Simulation summary

hydroxylated (101) face of α-cristobalite SiO2 with 4.9 OH nm⁻² present as single silanols, band of the symmetric C-H stretch of CH3 bonded to Si (3 modes per cell) at the reacting site before the step O-SiMe3* + SiH2Cl2 → O-SiH2Cl* + SiMe3Cl (earlier: SiMe3(NMe2) binds at O-H and loses NMe2 as HNMe2), slab model with a cell area of 1.6 nm² | DFT-PBEsol (remark: such values missed their lab check in r2SCAN+rVV10) | harmonic wavenumber (intensity-weighted mean) 2945 cm-1
(0001)-oriented β-Si3N4 with 6.0 NH2 and 6.0 NH surface species per nm², band of the wag of CH2 bonded to two C (mixed with the bend of CH bonded to two C and Ru; C-C stretch of CH bonded to two C and Ru; one mode per cell) at the reacting site after the step N-H* + Ru(EtCp)(dmpd) → N-Ru(EtCp)* + Hdmpd (dmpd = 2,4-dimethylpentadienyl), slab model with a cell area of 1.5 nm² | DFT-PBEsol (remark: such values missed their lab check in r2SCAN+rVV10; the product may have lower forms) | harmonic wavenumber 1291 cm-1
HfO2 (Pca2_1, #29), Zr atom occupying a Hf lattice site next to a N atom occupying an O lattice site, charge +1, at a 3-fold site of O, C1 symmetry, local vibrational mode: the only one | RPBE at r2SCAN's lattice (remark: its lab check passed, but had no case like this; the structure may be metastable in r2SCAN; may lie within the host's longitudinal optical band) | harmonic wavenumber 786 cm-1
Si(001)-2×1 surface without adsorbates, band of the Ge-H stretch of GeH bonded to three Si (one mode per cell) at the reacting site after the step H2O(g) → OH* + H* (at neighbouring atoms of two dimers in one row (bare Ge and bare Ge)), slab model with a cell area of 2.4 nm² | DFT-PBEsol (remark: the product may have lower forms) | harmonic wavenumber 2035 cm-1
Ge(100)-(2×1), with one OH and one H on each dimer, and every OH on the same side of the row, band of the Ge-O stretch of O bonded to Ge and Hf (mixed with the Hf-O stretch of O bonded to Ge and Hf; the lower in wavenumber of 2 such; one mode per cell) at the reacting site after the step O-H* + Hf(NMe2)4 → O-Hf(NMe2)3* + HNMe2, 1.3 nm² cell | r2SCAN+rVV10 (remark: the product may have lower forms) | harmonic wavenumber 335 cm-1 | harmonic wavenumber with D in place of H 333 cm-1
hydroxyl-terminated α-Al2O3(0001) (15.3 μ-OH/nm²), gain peak (mostly the C-H stretch of CH bonded to two C and Ru) in the infrared difference spectrum (after less before, reacting groups only, field normal to the surface, 20 cm-1 line width) of the step O-H* + Ru(EtCp)2 → O-Ru(EtCp)* + EtCpH, slab model with a cell area of 1.4 nm² | r2SCAN+rVV10 (remark: such values missed their lab check in r2SCAN+rVV10; the product may have lower forms) | harmonic wavenumber 3205 cm-1
Ru(0001) with 0.25 ML of O in hcp hollows, (2×2), band of the C-H stretch of CH3 bonded to Al and Ru (the lower in wavenumber of 2 such; one mode per cell) at the reacting site after the step AlMe3 → AlMe2* + Me*, slab model with a cell area of 1.0 nm² | DFT-PBEsol (remark: such values missed their lab check in r2SCAN+rVV10; the product may have lower forms) | harmonic wavenumber 2776 cm-1
α-GaN, interstitial Be atom next to a Ca atom occupying a Ga lattice site, charge +1, C1 but nearly Cs symmetry, local vibrational mode: the 3rd highest of 9 found about its light atoms, mostly of atoms other than the defect's Be | RPBE at r2SCAN's lattice (remark: further local modes may be missing; may lie within the host's longitudinal optical band) | harmonic wavenumber 742 cm-1